DFT results

bare amorphous HfO2, ligand transfer O* + MoF6 → O-MoF5* + F*, which hands F to a top Hf atom (originally bonded to 5 O), 1.19 nm² cell | r2SCAN+rVV10 (remark: one patch of a glass that a learned potential made) | length of the new F-Hf bond in the product 1.91 Å | length of the new Mo-O bond in the product 1.76 Å